- pristine Pt(111), one impact of a neutral 14.3 eV Xe atom, angle to normal: 45°, impact parameters: 1.61 Å and 1.20 Å (two top-layer Pt atoms), slab temperature: 0 K, time: at max. force on projectile: r2SCAN meta-GGA (remark: not checked against measurements; one trajectory, not a mean) P.E. w.r.t. the resting slab and a non-interacting projectile 4.68 eV
- pristine Ru(0001), one impact of a neutral 25 eV Ar atom, θ_i = 0° from the normal, aim point 0.1 Å off the topmost Ru, impact parameter b = 0.10 Å (top Ru) and 1.48 Å (Ru, 2.0 Å deep), T_slab = 0 K, at peak projectile force F_max: r2SCAN+rVV10 on r2SCAN geometries (remark: not checked against measurements; one trajectory, not a mean) P.E. w.r.t. the resting slab and a non-interacting projectile 18.62 eV
- dimerized Si(100) (2×1) with a single F chemisorbed on every dimer atom, one impact of a neutral 35 eV Ar atom, incident along the normal, aimed at a point 0.1 Å from the highest Si atom, on a line that passes 0.59 Å from F 1.5 Å above the top and 0.10 Å from Si at the top, slab at 0 K, at the moment of the greatest force on the projectile: r2SCAN meta-GGA (remark: not checked against measurements; one trajectory, not a mean) P.E. w.r.t. the resting slab and a non-interacting projectile 11.51 eV
- chlorinated monoclinic HfO2(-111), with 2.3 terminal Cl and 6.9 bridging Cl per nm², one impact of a neutral 25 eV Ar atom, incident along the normal, aimed at a point 0.1 Å from the highest Hf atom, on a line that passes 0.10 Å from Hf at the top and 1.27 Å from O 1.5 Å below the top, slab at 0 K, at the moment of the greatest force on the projectile: PBEsol on r2SCAN geometries (remark: not checked against measurements; one trajectory, not a mean) P.E. w.r.t. the resting slab and a non-interacting projectile 17.42 eV
- NH2- and NH-containing a-Si3N4 in a rearranged atomic configuration, one impact of a neutral 25 eV Ar atom, incident along the normal, on a line that passes 1.32 Å from N 3.1 Å below the top and 1.86 Å from N 2.8 Å below the top, slab at 0 K, at the moment of the greatest force on the projectile: r2SCAN+rVV10 on r2SCAN geometries (remark: not checked against measurements; one trajectory, not a mean; a learned potential made the glass) P.E. w.r.t. the resting slab and a non-interacting projectile 13.69 eV
- pristine W(100), one impact of a neutral 15 eV He atom, incident along the normal, on a line that passes 0.53 Å from W at the top and 1.73 Å from W 1.5 Å below the top, slab at 0 K, at the moment of the greatest force on the projectile: PBEsol on r2SCAN geometries (remark: not checked against measurements; one trajectory, not a mean) P.E. w.r.t. the resting slab and a non-interacting projectile 11.70 eV
- amorphous SiO2 with 1.4 free OH groups per nm², one impact of a neutral 35 eV Ar atom, incident along the normal, aimed at a point 0.1 Å from the highest Si atom, on a line that passes 1.28 Å from O at the top and 1.96 Å from H 0.1 Å above the top, slab at 0 K, at the moment of the greatest force on the projectile: RPBE on r2SCAN geometries (remark: not checked against measurements; one trajectory, not a mean; a learned potential made the glass) P.E. w.r.t. the resting slab and a non-interacting projectile 16.98 eV
- Cl-terminated Si0.5Ge0.5(100)-(2×1) (one Cl per dimer atom), one impact of a neutral 25 eV Ar atom, incident along the normal, aimed at a point 0.1 Å from the middle of the widest gap between the top atoms, on a line that passes 1.85 Å from Ge 1.2 Å below the top and 0.23 Å from Ge 2.5 Å below the top, slab at 0 K, at the moment of the greatest force on the projectile: PBEsol on r2SCAN geometries (remark: not checked against measurements; one trajectory, not a mean) P.E. w.r.t. the resting slab and a non-interacting projectile 16.63 eV
- pristine Mo(110), one impact of a neutral 5 eV H atom, incident along the normal, on a line that passes 0.87 Å from Mo at the top and 0.84 Å from Mo 2.1 Å below the top, slab at 0 K, at the moment of the greatest force on the projectile: RPBE on r2SCAN geometries (remark: not checked against measurements; one trajectory, not a mean; leaves out the loss to the electrons, which may be larger) P.E. w.r.t. the resting slab and a non-interacting projectile 1.37 eV
- pristine Cu(111), one impact of a neutral 50 eV Ar atom, θ_i = 0° from the normal, aim point 0.1 Å off the topmost Cu, impact parameter b = 0.10 Å (top Cu) and 1.36 Å (Cu, 2.1 Å deep), T_slab = 0 K, at peak projectile force F_max: PBEsol on r2SCAN geometries (remark: not checked against measurements; one trajectory, not a mean) P.E. w.r.t. the resting slab and a non-interacting projectile 30.93 eV
- free sheet of graphene, one impact of a neutral 35 eV Ar atom, incident along the normal, on a line that passes 1.10 Å from C at the top and 1.11 Å from C at the top, slab at 0 K, at the moment of the greatest force on the projectile: PBEsol on r2SCAN geometries (remark: not checked against measurements; one trajectory, not a mean) P.E. w.r.t. the resting slab and a non-interacting projectile 16.56 eV